Simulation summary

With DFT (r2SCAN), we obtain for Pb-substituted 3C-SiC (F-43m, 1.56% of the C sublattice, dopant concentration 7.6×10²⁰ cm⁻³) (periodic array of neutral dopants, at the undoped r2SCAN lattice, site symmetry -43m) (remark: not checked against measurements) a mean nearest-neighbor distance of Pb of 2.298 Å, a displacement of Pb from the lattice site of 0.00 Å and a mean nearest-neighbor distance of the replaced atom in the undoped host of 1.887 Å.